Calculated properties

With GGA-PBEsol, we obtain for Hg2SnSiAs4 (space group I-4) an elastic stiffness c44 of 36.52 GPa, an isotropic Poisson ratio (VRH) of 0.306, a polycrystalline P-wave velocity of 3.765 km/s, a S-wave velocity of the polycrystalline material of 1.989 km/s and a Debye temperature (elastic) of 223.7 K. Calculations on SnPtGe (space group F-43m) with PET-MAD-S 1.6 (machine-learned potential) yield a lowest q = 0 optical phonon frequency ν$_{opt}$ (minus sign if imaginary) of 135.6 cm⁻¹. With GGA-PBEsol, we obtain for BaNi$_{2}$P$_{3}$ (space group P2$_{1}$/c, #14) a heat of formation of -0.74 eV/atom. With GGA-PBEsol, we obtain for Ga$_{2}$RuSc$_{4}$Zn (space group R$\bar{3}$m, #166) a heat of formation of -0.60 eV/atom. With HSE, we obtain for the (11-20) surface of Sc4Au2AgGa (space group R-3m) (4.7 Å film) an electronic DOS in a window of about ±0.2 eV centered on the Fermi energy of 0.573 states/eV per atom. Calculations on an As substitutional on Fe (next to 4 Fe and 4 Si) in triiron silicide (space group Fm$\bar{3}$m, #225) (1 in every 24 substituted) with MACE-MPA-0 (machine-learned potential) yield a substitution energy E$_{sub}$ of 2.09 eV. With PBEsol+SOC, we obtain for a Ta substitutional on Ag in chalcopyrite silver indium disulfide (1 in every 10 substituted) (remark: doubtful: the moment doesn't fit the electron count, so bands are partly filled on this k-mesh) a total spin moment m$_{s}$ of the cell of 1.257 μB, a largest local magnetic moment (spin contribution) of 0.578 μB and a maximum absolute site-resolved orbital moment m$_{orb}$ of 0.131 μB. Calculations on the (100) surface of NpPd2Ge2 (space group I4/mmm) (4.1 Å film) with HSE yield an electronic DOS in a window of about ±0.2 eV centered on the Fermi energy of 0.534 states/eV per atom and a spin polarization near the Fermi level of 9.83 %. Calculations on a neutral O vacancy (site 1 of 2) in titanium orthosilicate (space group P6$_{3}$mc, #186) (36-atom supercell, referenced to the pure elements) with HSE (remark: doubtful: it includes the strain energy of another functional's geometry) yield a formation enthalpy of 5.97 eV. Calculations on an O$_{6}$TaTi$_{2}$(001) slab (space group P4$_{2}$/mnm, #136) (film 13.4 angstroms in thickness) with HSE yield an electronic DOS in a window of about ±0.2 eV centered on the Fermi energy of 0.099 states/eV per atom, a spin polarization near the Fermi level of 98.80 % and a largest local magnetic moment (spin contribution) of 0.570 μB. With r²SCAN, we obtain for an AsP$_{2}$Ta$_{3}$(11$\bar{2}$0) slab (space group P$\bar{6}$m2, #187) (film 9.9 angstroms in thickness) an electronic DOS in a window of about ±0.2 eV centered on the Fermi energy of 0.332 states/eV per atom. With HISS+SOC, we obtain for a MoTaW$_{2}$(110) slab (space group F$\bar{4}$3m, #216) (film 4.5 angstroms in thickness) a WF of 4.67 eV.